## Ti3Sn7O20 (Cmmm, no. 65)
r2SCAN results
shear elastic modulus: 104 GPa
Young's modulus of elasticity: 268 GPa

## MgPdBe4 (F-43m, no. 216)
r2SCAN results
calculated density: 4.48 g/cm³
energy relative to competing phases: -17 meV atom⁻¹
crystal binding energy relative to isolated atoms: 3.83 eV atom⁻¹
N(EF): 0.11 per eV per atom

## ZnBeTe2 (I-42d, no. 122)
r2SCAN results
cell volume per atom: 25 Å^3/atom

## wolframite-type MgMoO4
r2SCAN results
formation enthalpy: -2.5 eV atom⁻¹
experiment: MgMoO4 (C2/m): formation enthalpy -341.2 kcal/mol (298 K, EMF)

## Sr3SbBO3 (P63/mmc, no. 194)
HSE06 results
calculated electronic band gap: 2.9 eV

## ScNi2Ge3 (I4/mmm, no. 139)
r2SCAN results
cell volume per atom: 15 Å^3/atom

## ordered Hf0.75Ti0.25N (Cmmm, no. 65), double counting: fixed, bands: pbesol, kelvin: 600
PBEsol+DMFT at 600 K with a fixed double counting results
magnetic-ion PDOS normalized to the total DOS at the poorer DMFT gap edge (0 when the gap is absent or determined by a wide band): 0.00 %

## CuAl2-type Fe2B
r2SCAN+DMFT at 600 K with a fixed double counting, paramagnetic results
paramagnetic DMFT band gap: 0.0 eV
experiment: band gap 0 eV (a metal, no gap)

## BaBe2N2 (I4/mcm, no. 140)
HSE06 results
calculated electronic band gap: 2.3 eV

## Ti3Zn2 (I4/mmm, no. 139), (110) facet
r2SCAN results
surface energy γ: 1.8 J m-2

## chalcopyrite ZnSnAs2 (I-42d)
r2SCAN+rVV10 results
formation enthalpy: -0.2 eV atom⁻¹
experiment: formation enthalpy -58.6 kJ/mol

## α-Li2O, (111) facet
r2SCAN results
VBM depth below vacuum: 4.1 eV

## Ge3As2Te6 (R-3m, no. 166)
r2SCAN+rVV10 results
formation enthalpy: 0.0 eV atom⁻¹

## ordered CdTe0.25Se0.75 (Pmm2, no. 25)
derived from G0W0@HSE06 results
G₀W₀ quasiparticle gap opening relative to HSE06: 0.40 eV

## AgCuZnGeTe4 (I-4, no. 82), (110) facet
r2SCAN+rVV10 results
remark: may be polar
surface energy γ: 0.5 J m-2

## MnFe4Ge6 (C2, no. 5), (111) facet
r2SCAN results
surface energy γ: 1.2 J m-2